Calculations on the band of the bend of OH bonded to Si (the lower in wavenumber of 2 such; one mode per cell) at the reacting site after the step O-HfCl3* + H2O → O-HfCl2(OH)* + HCl (earlier: HfCl4 binds at O-H and loses Cl as HCl) on (101) surface of α-cristobalite SiO$_{2}$ with 4.9 Q³ silanols/nm² (1.6 nm² supercell) with r²SCAN+rVV10 (remark: not checked against measurements; the product may have lower forms; less sure, as it couples to atoms that were held) yield an IR intensity per cell with the field normal to the surface of 42 km/mol.
With DFT-PBEsol, we obtain for the band of the antisymmetric Mo-O stretch of O bonded to Mo (one mode per cell) at the reacting site after the step Si-H* + MoO2Cl2 → Si-MoO2Cl* + HCl on hydrogen-terminated silicon (111) with one hydrogen atom on every surface atom (1.2 nm² supercell) (remark: not checked against measurements; the product may have lower forms; rough, from few k-points) an infrared band strength per cell, summed over the two in-plane axes of 270 km/mol.